Calculated properties

PW91 predicts that the neutral V_W defect in TiWN (space group P3m1) (27-atom simulation cell) has a DOS within ~0.4 eV of EF of 0.448 states/eV per atom.
DFT (LDA) gives α-GeSe (space group Pnma) a formation energy of -0.21 eV per atom. When GeSe (Pnma) is measured, the formation enthalpy is -50.3 kJ/mol (298.15 K).
DFT (r2SCAN) predicts that face-centered cubic platinum (110) (film thickness 6.9 Å) has a DOS within ~0.2 eV of EF of 1.679 states/eV per atom.
DFT (PBE) gives ordered Ga0.5Sc0.5N (11-20) (space group R3m) (film thickness 6.6 Å) an ionization potential of 4.25 eV.
r2SCAN+D3(BJ) gives the neutral V_Sn defect in ordered MgSn0.5Ge0.5O3 (space group R3) (40-atom cell, chemical potentials of the pure elements) (remark: doubtful: it includes the strain energy of another functional's geometry) a formation energy of 11.09 eV.
RPBE gives the neutral V_Na defect (6-fold site) in disodium sulfate-III (28-atom simulation cell) a net magnetic moment of the simulation cell (spin only) of 1 μB and a max. atomic spin moment ms of 0.134 μB.
DFT (PBEsol) predicts that the (010) surface of GaAlN2 (space group Pmc21) (16.3 Å film) has an ionization potential of 5.89 eV.
SevenNet-0 (machine-learned potential) predicts that ordered Hf0.25Ti0.75O2 (space group C222) has a mean atomic volume of 12.4 A^3/atom.
DFT (PBE) gives ordered Hf0.25Zr0.75Si2 (space group C222) an a-axis lattice constant of 5.099 Å, a unit-cell parameter b of 8.967 Å and a cell parameter along the c axis of 8.682 Å.
DFT (PBEsol) gives ordered PbSe0.75Te0.25 (100) (space group C2/m) (film thickness 21.4 Å) a surface energy of 0.50 J/m².
DFT (PBE) predicts that TiMoP2 (010) (space group Imm2) (film thickness 5.0 Å) has a ⟨dNN⟩ of 2.398 Å, a geometric slab thickness excluding atomic radii of 3.333 Å and a shortest interatomic distance d_min of 2.331 Å.
HSE06@PBE gives Ga2AlPAs2 (space group P3m1) a calculated direct band gap of 1.797 eV.
DFT (LDA) predicts that a freestanding sheet of 2H-niobium(IV) sulfide (4 monolayers) has a work function of 6.35 eV.
MACE-MPA-0 (machine-learned potential) gives Ga2LuAlO6 (space group R3) a formation energy of -2.69 eV per atom.
PBE+D3 gives a sheet of 2H-SnS2 (space group P-3m1) (3 layers) an ionization potential of 6.80 eV. As measured, SnS2 (P-3m1) has an ionisation energy of 6.44 eV (single crystal, 300 K, slight surface contamination, possible band bending, XPS).
DFT (PBE) predicts that MnInAlO4 (space group Imma) (remark: not the ground state) has a max. atomic spin moment ms of 4.571 μB.